{"formula": "bare monoclinic HfO2(001)", "case": "surface Hf atom (bonded to 6 O, and to O of the adsorbate; 1.0 Å below the adsorbate-free surface's top heavy atom) beside reacted Si(OEt)4 (split into C6H15O3Si (on Hf and O) and C2H5O (on Hf)), coverage 0.95 per nm²", "xc": "r2SCAN ΔSCF on r2SCAN+rVV10 geometries", "remark": "its lab check passed, but had no case like this; the surface is metastable, as it has a lower form; its calibration, in a metal, may not carry over; other products may be lower; less sure for a transition metal in a compound", "core-level Hf 4f7/2 binding energy (from the vacuum level of the adsorbate-free surface, calibrated to one measured line) [eV]": 21.96}
{"formula": "baddeleyite (ZrO2)", "case": "tin-for-zirconium substitution, spin magnetic moments of 1 and 0 μB in charge states -1 and -2, respectively", "xc": "DD-r2SCAN", "remark": "one charge is never the lowest (negative U); from an extrapolated curve; such barriers missed their lab check, and real ones can be far lower", "classical capture barrier from the configuration-coordinate curves (electron capture at charge -1) [eV]": 0.03}